{"formula": "orthorhombic CsMg3ZnBiAs2", "sg": "No. 25", "xc": "TASK", "orientationally averaged effective hole mass (harmonic average) [m0]": 0.433}
{"formula": "orthorhombic Hf3GaN2", "sg": "No. 71", "xc": "SOGGA", "volume per atom [Å³/atom]": 13.9}
{"formula": "rhombohedral cesium hexafluorobromate (CsBrF6)", "sg": "No. 166", "xc": "HSE06", "unit-cell edge length c [Å]": 16.05, "theoretical density [g/cm^3]": 3.406, "average nearest-neighbour interatomic distance [Å]": 2.048}
{"formula": "tetragonal Hf3VCo4", "sg": "No. 123", "case": "under biaxial strain of -2% in the (001) plane", "xc": "r2SCAN", "magnetization M [Bohr magnetons per atom]": 0.63}
{"formula": "rhombohedral Ge3Si6C5", "sg": "No. 160", "case": "P = 3 GPa", "xc": "LDA", "electronic DOS in a window of about ±0.4 eV centered on the Fermi energy [states/eV per atom]": 0.249}
{"formula": "cubic Hf2CrMn", "sg": "No. 225", "xc": "r2SCAN", "electronic DOS in a window of about ±0.2 eV centered on the Fermi energy [states/eV per atom]": 0.585, "Fermi-surface average of vF [10⁵ m/s]": 3.517, "DOS spin polarization near EF [%]": -73.13, "largest single-site spin moment (m_max) [μB]": 2.888}
{"formula": "cubic CrAl", "sg": "No. 221", "xc": "r2SCAN", "remark": "not the ground state", "volume per atom [Å³/atom]": 13.9}
{"formula": "monoclinic SiH2Br2", "sg": "No. 15", "case": "P = 6 GPa", "xc": "rVV10", "electron effective mass m* [m0]": 0.44}
{"formula": "tetragonal BaSc2SnO6", "sg": "No. 123", "xc": "MACE-MPA-0 (machine-learned potential)", "minimum optical phonon frequency ω_min at the Γ point (imaginary modes negative) [cm^-1]": -182.0}
{"formula": "hexagonal LaCuS2", "sg": "No. 194", "xc": "HSE06", "theoretical density [g/cm^3]": 3.734, "average nearest-neighbour interatomic distance [Å]": 2.326, "a [Å]": 4.412, "unit-cell edge length c [Å]": 14.06, "average S-site bond length (first coordination sphere) [Å]": 2.136, "expt.": "LaCuS2 (monoclinic, P21/c): density 5.3 g/cm³ (single crystal, X-ray density)"}
{"formula": "monoclinic Au3Ag4In2", "sg": "No. 12", "xc": "PBEsol", "ΔEf [eV per atom]": -0.12}
{"formula": "monoclinic ordered Ge2.5Si2.5C", "sg": "No. 8", "case": "+1.6% [010] uniaxial strain", "xc": "r2SCAN", "distance from Si to its farthest first-shell neighbor [Å]": 2.475, "mean lateral strain ε_lat [%]": -0.311}
{"formula": "Hf3S2SeTe3", "sg": "R3", "xc": "r2SCAN", "optical transition energy (median) [eV]": 2.075}
{"formula": "tetragonal TiPt7", "sg": "No. 139", "case": "under biaxial strain of +1% in the (001) plane", "xc": "vdW-DF2", "electronic DOS in a window of about ±0.2 eV centered on the Fermi energy [states/eV per atom]": 0.927}
{"formula": "NdMg2La", "sg": "Fm-3m", "xc": "SOGGA", "remark": "not the ground state", "electronic DOS in a window of about ±0.2 eV centered on the Fermi energy [states/eV per atom]": 4.955, "Fermi-surface average of vF [10⁵ m/s]": 0.652, "DOS spin polarization near EF [%]": 78.88, "largest single-site spin moment (m_max) [μB]": 3.213}
{"formula": "orthorhombic Cd3MgS2Te2", "sg": "No. 25", "case": "under biaxial strain of +1.6% in the (100) plane", "xc": "r2SCAN", "energy relative to the unstrained structure [meV atom⁻¹]": 3.215, "avg. in-plane stress (+ = tension) [GPa]": 1.200}
{"formula": "SnGe2C4Si", "sg": "I-42m", "xc": "RPA@r2SCAN", "energy per atom referenced to the I-4 atomic arrangement [meV atom⁻¹]": -13.77}
{"formula": "Pu2SOBr2", "sg": "P-4m2", "xc": "PBEsol", "magnetization M [Bohr magnetons per atom]": 1.67}
{"formula": "monoclinic La2Pd4Pt2Ga", "sg": "No. 12", "xc": "r2SCAN", "electronic DOS in a window of about ±0.2 eV centered on the Fermi energy [states/eV per atom]": 0.371}
{"formula": "Li2CdGeSe2Te2", "sg": "Aem2", "xc": "HSE06", "remark": "doubtful: it includes the strain energy of another functional's geometry", "energy per atom referenced to the Fmm2 atomic arrangement [meV atom⁻¹]": 107.6}
{"formula": "tetragonal La4Pd5In", "sg": "No. 123", "xc": "r2SCAN+SOC", "volume per atom [Å³/atom]": 23.3}
{"formula": "tetragonal ScCr2Ge2", "sg": "No. 139", "case": "-1.5% biaxial strain parallel to (001), zero out-of-plane strain", "xc": "HSEsol", "electronic DOS in a window of about ±0.2 eV centered on the Fermi energy [states/eV per atom]": 0.253, "largest single-site spin moment (m_max) [μB]": 3.404, "energy relative to the unstrained structure [meV atom⁻¹]": 5.297, "avg. in-plane stress (+ = tension) [GPa]": -3.518}
{"formula": "monoclinic Mg2Sb2O7", "sg": "No. 12", "xc": "r2SCAN", "minimum optical phonon frequency ω_min at the Γ point (imaginary modes negative) [cm^-1]": 63.34}
{"formula": "orthorhombic Fe2PdNi5", "sg": "No. 55", "case": "under biaxial strain of -0.5% in the (001) plane", "xc": "N12", "magnetization M [Bohr magnetons per atom]": 1.11}